DFT results

We ran PBEsol on Al2PSb (space group P3m1) (uniaxial strain ∥ [11-20]: -3%) and found that its lowest optical phonon at the zone centre (negative if imaginary) is 54.72 cm⁻¹.